First-principles data

gas-phase reaction SbMe2(hmds) → SbMe2 + hmds, hmds: bis(trimethylsilyl)amido
functional: a collision-limit estimate on r2SCAN-D4//PBE0-D3(BJ)
remark: not checked against measurements
upper bound on log10(k∞/s⁻¹) at 200 °C: -7.5
upper bound on log10(k∞/s⁻¹) at 300 °C: -2.6
upper bound on log10(k∞/s⁻¹) at 400 °C: 0.8

gas-phase reaction Y(iBu)3 → Y(iBu)2 + iBu
functional: a collision-limit estimate on ωB97M-V//PBE0-D3(BJ)
remark: not checked against measurements
upper bound on log10(k∞/s⁻¹) at 200 °C: -12.1
upper bound on log10(k∞/s⁻¹) at 300 °C: -6.3
upper bound on log10(k∞/s⁻¹) at 400 °C: -2.3

gas-phase reaction SiF3(OH) → SiF2(OH) + F
functional: a collision-limit estimate on ωB97M-V//PBE0-D3(BJ)
remark: not checked against measurements
upper bound on log10(k∞/s⁻¹) at 200 °C: -57.5
upper bound on log10(k∞/s⁻¹) at 300 °C: -44.4
upper bound on log10(k∞/s⁻¹) at 400 °C: -35.1

gas-phase reaction WI6 → WI5 + I
functional: a collision-limit estimate on CCSD(T)//PBE0-D3(BJ)
remark: not checked against measurements; at the collision or kT/h limit
upper bound on log10(k∞/s⁻¹) at 200 °C: 13.0
upper bound on log10(k∞/s⁻¹) at 300 °C: 13.1
upper bound on log10(k∞/s⁻¹) at 400 °C: 13.1

gas-phase reaction AsMe2(OMe) → AsMe2 + OMe
functional: a collision-limit estimate on ωB97M(2)//PBE0-D3(BJ)
remark: not checked against measurements
upper bound on log10(k∞/s⁻¹) at 200 °C: -15.4
upper bound on log10(k∞/s⁻¹) at 300 °C: -9.5
upper bound on log10(k∞/s⁻¹) at 400 °C: -5.3

gas-phase reaction GaH2Me → GaHMe + H
functional: a collision-limit estimate on CCSD(T)//PBE0-D3(BJ)
remark: not checked against measurements
upper bound on log10(k∞/s⁻¹) at 200 °C: -20.4
upper bound on log10(k∞/s⁻¹) at 300 °C: -13.8
upper bound on log10(k∞/s⁻¹) at 400 °C: -9.2

the gas-phase reaction SbMeCl2 → SbCl2 + Me
functional: a collision-limit estimate on ωB97M-V//PBE0-D3(BJ)
remark: not checked against measurements
upper bound on log10(k∞/s⁻¹) at 200 °C: -9.3
upper bound on log10(k∞/s⁻¹) at 300 °C: -4.6
upper bound on log10(k∞/s⁻¹) at 400 °C: -1.3

gas-phase reaction SiMe(NMe2)3 → SiMe(NMe2)2 + NMe2
functional: a collision-limit estimate on r2SCAN-D4//PBE0-D3(BJ)
remark: not checked against measurements
upper bound on log10(k∞/s⁻¹) at 200 °C: -20.0
upper bound on log10(k∞/s⁻¹) at 300 °C: -12.9
upper bound on log10(k∞/s⁻¹) at 400 °C: -7.9

gas-phase reaction BH2(OMe) → BH(OMe) + H
functional: a collision-limit estimate on r2SCAN-D4//PBE0-D3(BJ)
remark: not checked against measurements
upper bound on log10(k∞/s⁻¹) at 200 °C: -29.0
upper bound on log10(k∞/s⁻¹) at 300 °C: -21.0
upper bound on log10(k∞/s⁻¹) at 400 °C: -15.3

gas-phase reaction [Ba(OtBu)2]2 → 2 Ba(OtBu)2
functional: a collision-limit estimate on r2SCAN-D4//PBE0-D3(BJ)
remark: not checked against measurements
upper bound on log10(k∞/s⁻¹) at 200 °C: -1.2
upper bound on log10(k∞/s⁻¹) at 300 °C: 2.9
upper bound on log10(k∞/s⁻¹) at 400 °C: 5.8

the gas-phase reaction AlMeCl2(C2H4) → AlMeCl2 + C2H4
functional: a collision-limit estimate on r2SCAN-D4//PBE0-D3(BJ)
remark: not checked against measurements
upper bound on log10(k∞/s⁻¹) at 200 °C: 12.0
upper bound on log10(k∞/s⁻¹) at 300 °C: 12.8

gas-phase reaction SbI3 → SbI2 + I
functional: a collision-limit estimate on CCSD(T)//PBE0-D3(BJ)
remark: not checked against measurements
upper bound on log10(k∞/s⁻¹) at 200 °C: -4.6
upper bound on log10(k∞/s⁻¹) at 300 °C: -0.8
upper bound on log10(k∞/s⁻¹) at 400 °C: 1.9

gas-phase reaction Ca(MeCp)2 → Ca(MeCp) + MeCp
functional: a collision-limit estimate on PBE0-D3(BJ)
remark: not checked against measurements
upper bound on log10(k∞/s⁻¹) at 200 °C: -20.6
upper bound on log10(k∞/s⁻¹) at 300 °C: -13.5
upper bound on log10(k∞/s⁻¹) at 400 °C: -8.5

the gas-phase reaction SeFCl → SeCl + F
functional: a collision-limit estimate on CCSD(T)//PBE0-D3(BJ)
remark: not checked against measurements
upper bound on log10(k∞/s⁻¹) at 200 °C: -19.2
upper bound on log10(k∞/s⁻¹) at 300 °C: -13.1
upper bound on log10(k∞/s⁻¹) at 400 °C: -8.8

gas-phase reaction TaCl4 → TaCl3 + Cl
functional: a collision-limit estimate on ωB97M-V//PBE0-D3(BJ)
remark: not checked against measurements; spin-contaminated; a ground state's spin is unsure
upper bound on log10(k∞/s⁻¹) at 200 °C: -29.7
upper bound on log10(k∞/s⁻¹) at 300 °C: -21.7
upper bound on log10(k∞/s⁻¹) at 400 °C: -16.1

the gas-phase reaction BH2Et → BH2 + Et
functional: a collision-limit estimate on CCSD(T)//PBE0-D3(BJ)
remark: not checked against measurements
upper bound on log10(k∞/s⁻¹) at 200 °C: -27.7
upper bound on log10(k∞/s⁻¹) at 300 °C: -19.5
upper bound on log10(k∞/s⁻¹) at 400 °C: -13.8